Simulation summary

compound & space group & case & functional & remark & DOS within ~0.4 eV of E$_{F}$ [states/eV per atom] \\
\hline
Co3 P4 Rh3 Sc1 & Pm & uniaxial strain ∥ [010]: -1.2% & DFT-LDA & - & 0.589 \\
Nb1 O4 Si1 & I4$_{1}$md & at the lattice parameters of SiGeO$_{4}$ & revTPSS & doubtful: a missing or small moment may come from starting with too little spin, or none & 0.329 \\